Task: estimate the HSE06@PBE result for the GaInPAs (11-20) surface (R3m) (d_slab = 4.1 Å).
Answer: CBM depth below vacuum 3.34 eV

Q: What does PBEsol give for the zincblende BiGa (110) surface (d_slab = 9.0 Å)?
A: The CBM depth below vacuum is 4.00 eV.

Task: estimate the r2SCAN+D3(BJ) result for a 2D sheet of ordered CdI1.5Cl0.5 (R-3m) (3-layer stack).
Answer: CBM depth below vacuum 4.16 eV

Task: estimate the LDA result for the Na4OBr2 (001) surface (I4/mmm) (d_slab = 7.3 Å).
Answer: CBM depth below vacuum 2.34 eV

Q: What does PBEsol give for the (001) surface of KSbS2 (C2/c) (14.6 Å film)?
A: The CBM depth below vacuum is 3.53 eV.

Task: estimate the r2SCAN+D3(BJ) result for a sheet of HfZr2Se6 (R-3) (3 layers).
Answer: CBM depth below vacuum 5.16 eV

Task: estimate the LDA result for the B4 MgO (11-20) surface (d_slab = 9.9 Å).
Answer: CBM depth below vacuum 2.94 eV
In experiments on MgO (Fm-3m), the electron affinity is 1 eV.

Q: What does HSE06 give for the Al3PAs2 (11-20) surface (P3m1) (d_slab = 4.0 Å)?
A: The CBM depth below vacuum is 3.46 eV.

Q: What does vdW-DF-cx give for the (11-20) surface of HgZnSeTe (P3m1) (8.6 Å film)?
A: The CBM depth below vacuum is 4.46 eV.

Task: estimate the PBE result for a sheet of 1T-HfS2 (P-3m1) (1 layer).
Answer: CBM depth below vacuum 5.08 eV

Task: estimate the PBE result for the (11-20) surface of AlBN2 (P3m1) (7.1 Å film).
Answer: CBM depth below vacuum 2.89 eV

Task: estimate the PBEsol result for the Ga2Li2Se3S (010) surface (Cm) (d_slab = 5.9 Å).
Answer: CBM depth below vacuum 4.27 eV